TaFe3 in R-3m by DFT (r2SCAN) -> magnetocrystalline anisotropy field from self-consistent r2SCAN calculations 7.9 T, self-consistent r2SCAN magnetic hardness parameter 1.75, theoretical limit of the maximum energy product (self-consistent r2SCAN) 328 kJ/m³, r2SCAN saturation magnetization μ_0M_s 1.28 T
monoclinic YScFe₂CoIr in Cm by DFT (r2SCAN) -> magnetocrystalline anisotropy field from self-consistent r2SCAN calculations 9.9 T, self-consistent r2SCAN magnetic hardness parameter 2.62, theoretical limit of the maximum energy product (self-consistent r2SCAN) 103 kJ/m³, r2SCAN saturation magnetization μ_0M_s 0.72 T
Fe9C2 in P321 by DFT (r2SCAN) -> magnetocrystalline anisotropy field from self-consistent r2SCAN calculations 3.3 T, self-consistent r2SCAN magnetic hardness parameter 0.86, theoretical limit of the maximum energy product (self-consistent r2SCAN) 989 kJ/m³, r2SCAN saturation magnetization μ_0M_s 2.23 T
trigonal Mn₂Te₃ (manganese telluride) in P3̄1c by DFT (r2SCAN) -> magnetocrystalline anisotropy field from self-consistent r2SCAN calculations 11.8 T, self-consistent r2SCAN magnetic hardness parameter 2.91, theoretical limit of the maximum energy product (self-consistent r2SCAN) 97 kJ/m³, r2SCAN saturation magnetization μ_0M_s 0.70 T
Ta2Mn3Co in R-3m by DFT (r2SCAN) -> magnetocrystalline anisotropy field from self-consistent r2SCAN calculations 23.3 T, self-consistent r2SCAN magnetic hardness parameter 3.32, theoretical limit of the maximum energy product (self-consistent r2SCAN) 223 kJ/m³, r2SCAN saturation magnetization μ_0M_s 1.06 T
tetragonal Fe₅CoGaGe (iron cobalt gallium germanide) in P4/mmm by DFT (r2SCAN) -> magnetocrystalline anisotropy field from self-consistent r2SCAN calculations -0.2 T, self-consistent r2SCAN magnetic hardness parameter 0.00, theoretical limit of the maximum energy product (self-consistent r2SCAN) 0 kJ/m³, r2SCAN saturation magnetization μ_0M_s 1.77 T
trigonal ScReMn₂Fe₆Ge₂ in P3m1 by DFT (r2SCAN) -> magnetocrystalline anisotropy field from self-consistent r2SCAN calculations -4.8 T, self-consistent r2SCAN magnetic hardness parameter 0.00, theoretical limit of the maximum energy product (self-consistent r2SCAN) 0 kJ/m³, r2SCAN saturation magnetization μ_0M_s 1.41 T
monoclinic Cr₃PoTe₃ in Cm by DFT (r2SCAN) -> magnetocrystalline anisotropy field from self-consistent r2SCAN calculations 4.3 T, self-consistent r2SCAN magnetic hardness parameter 1.81, theoretical limit of the maximum energy product (self-consistent r2SCAN) 84 kJ/m³, r2SCAN saturation magnetization μ_0M_s 0.65 T
tetragonal TaFe₄P₂ (tantalum iron phosphide) in P4₂/mnm by DFT (r2SCAN) -> magnetocrystalline anisotropy field from self-consistent r2SCAN calculations -0.9 T, self-consistent r2SCAN magnetic hardness parameter 0.00, theoretical limit of the maximum energy product (self-consistent r2SCAN) 0 kJ/m³, r2SCAN saturation magnetization μ_0M_s 1.18 T
orthorhombic Fe₂OsAl intermetallic in Imma by DFT (r2SCAN) -> magnetocrystalline anisotropy field from self-consistent r2SCAN calculations 2.5 T, self-consistent r2SCAN magnetic hardness parameter 0.98, theoretical limit of the maximum energy product (self-consistent r2SCAN) 351 kJ/m³, r2SCAN saturation magnetization μ_0M_s 1.33 T
tetragonal Fe₂Pd₂Pt intermetallic in I4/mmm by DFT (r2SCAN) -> magnetocrystalline anisotropy field from self-consistent r2SCAN calculations 7.1 T, self-consistent r2SCAN magnetic hardness parameter 1.71, theoretical limit of the maximum energy product (self-consistent r2SCAN) 295 kJ/m³, r2SCAN saturation magnetization μ_0M_s 1.22 T
rhombohedral Fe₇IrO₁₂ (iron iridium oxide) in R3 by DFT (r2SCAN) -> magnetocrystalline anisotropy field from self-consistent r2SCAN calculations 19.7 T, self-consistent r2SCAN magnetic hardness parameter 5.89, theoretical limit of the maximum energy product (self-consistent r2SCAN) 16 kJ/m³, r2SCAN saturation magnetization μ_0M_s 0.28 T
monoclinic Fe₆C (iron carbide) in C2/m by DFT (r2SCAN) -> magnetocrystalline anisotropy field from self-consistent r2SCAN calculations 0.1 T, self-consistent r2SCAN magnetic hardness parameter 0.16, theoretical limit of the maximum energy product (self-consistent r2SCAN) 206 kJ/m³, r2SCAN saturation magnetization μ_0M_s 2.29 T
Mn4Os2Zn2C in P4/mmm by DFT (r2SCAN) -> magnetocrystalline anisotropy field from self-consistent r2SCAN calculations -41.7 T, self-consistent r2SCAN magnetic hardness parameter 0.00, theoretical limit of the maximum energy product (self-consistent r2SCAN) 0 kJ/m³, r2SCAN saturation magnetization μ_0M_s 1.30 T
tetragonal HfFe₄P₂ (hafnium iron phosphide) in P4₂/mnm by DFT (r2SCAN) -> magnetocrystalline anisotropy field from self-consistent r2SCAN calculations 1.6 T, self-consistent r2SCAN magnetic hardness parameter 0.80, theoretical limit of the maximum energy product (self-consistent r2SCAN) 291 kJ/m³, r2SCAN saturation magnetization μ_0M_s 1.21 T
trigonal Cr₃HfV₂Te₆ (chromium hafnium vanadium telluride) in P3̄1m by DFT (r2SCAN) -> magnetocrystalline anisotropy field from self-consistent r2SCAN calculations -7.2 T, self-consistent r2SCAN magnetic hardness parameter 0.00, theoretical limit of the maximum energy product (self-consistent r2SCAN) 0 kJ/m³, r2SCAN saturation magnetization μ_0M_s 0.33 T